CaBi2MnO6 [R3], at 300 K; r²SCAN+U; 50% thermal conductivity accumulation frequency at 100 nm grain size 49 cm-1; 90% thermal conductivity accumulation frequency at 100 nm grain size 234 cm-1
MoHf2O6 [P-1], at T = 600 K; r²SCAN+U; 50% thermal conductivity accumulation frequency at 100 nm grain size 106 cm-1; 90% thermal conductivity accumulation frequency at 100 nm grain size 311 cm-1
Ni2AgTeO6 [P1], at T = 300 K; r²SCAN+U; 50% thermal conductivity accumulation frequency at 100 nm grain size 73 cm-1; 90% thermal conductivity accumulation frequency at 100 nm grain size 153 cm-1
HfZrSeS5 [Pm], at 300 K; r²SCAN+rVV10; 50% thermal conductivity accumulation frequency at 100 nm grain size 68 cm-1; 90% thermal conductivity accumulation frequency at 100 nm grain size 162 cm-1
BaLiBO3 [P21/c], at T = 300 K; r²SCAN; 50% thermal conductivity accumulation frequency at 100 nm grain size 54 cm-1; 90% thermal conductivity accumulation frequency at 100 nm grain size 152 cm-1
Cu2Sr2O5 [Pbam], at T = 300 K; r²SCAN; 50% thermal conductivity accumulation frequency at 100 nm grain size 82 cm-1; 90% thermal conductivity accumulation frequency at 100 nm grain size 212 cm-1
MnSrBaO4 [I4mm], at T = 600 K; r²SCAN+U; 50% thermal conductivity accumulation frequency at 100 nm grain size 84 cm-1; 90% thermal conductivity accumulation frequency at 100 nm grain size 349 cm-1
RuAlSr2O6 [Fm-3m], at T = 600 K; r²SCAN; 50% thermal conductivity accumulation frequency at 100 nm grain size 150 cm-1; 90% thermal conductivity accumulation frequency at 100 nm grain size 380 cm-1